DFT results

Within PBEsol, zinc-blende gallium arsenide(1 1 0) (F-43m) (film thickness 18.4 Å) is found to have an electron affinity (EA) of 3.98 eV. Experiment gives it an electron affinity of 4.07 eV (single crystal, (110) face, photoelectric threshold minus gap).

ordered Sn0.25Si0.75(0 0 1) (Cmcm) (H-passivated thin film, t = 4.0 Å) was studied in PBEsol, where its electron affinity (EA) equals 3.04 eV.

Within PBE, the (100) surface of ZrO2 (P42/nmc) (7.2 Å film) is found to have an electron affinity (EA) of 2.39 eV. Experimentally, ZrO2 (phase not stated) has an electron affinity of 2.07 eV.

Within PBEsol, a sheet of CdPO3 is found to have an electron affinity (EA) of 6.03 eV.

The (10-10) surface plane of LiGaS2 (lithium thiogallate) (P-3m1) (film thickness 12.2 Å) was studied in PBEsol, where its electron affinity (EA) equals 4.88 eV.

Within r2SCAN, a sheet of AsSbBr3I3 (remark: doubtful) is found to have an electron affinity (EA) of 3.90 eV.

Within HSE06, a sheet of ordered InSe0.5S0.5 (remark: doubtful) is found to have an electron affinity (EA) of 4.37 eV.

Within PBEsol, ordered Mg0.25Zn0.75O(0 1 0) (Cm) (film thickness 6.5 Å) is found to have an electron affinity (EA) of 4.14 eV.

Within RPBE, a (010) film of CdHg2Te3 (film thickness ~14 Å, {110}-oriented with respect to the parent cubic axes) is found to have an electron affinity (EA) of 4.26 eV.

The (0001) surface of Al2O3 (P3121) (5.5 Å film) was studied in r2SCAN, where its electron affinity (EA) equals 3.03 eV. In experiments on Al2O3 (amorphous), the electron affinity is 3 eV.

ordered Cd0.5Hg0.5Se(11-20) (P3m1) (film thickness 8.7 Å) was studied in PBEsol, where its electron affinity (EA) equals 4.52 eV.

kesterite Ag2ZnSiSe4(1 0 0) (film thickness 15.0 Å) was studied in optB88-vdW, where its electron affinity (EA) equals 4.77 eV.